DFT results

LDA on r2SCAN+rVV10 geometries run on a free-standing (-111) film of 5 cation layers cut from monoclinic (P21/c) ZrO2, with 5 H2O taken up on each face per 44 Å² cell (remark: not checked against measurements; some molecules are loosely bound and turn easily; sensitive to the arrangement of H) finished: absolute vacuum-level difference between the two surfaces = 0.00 eV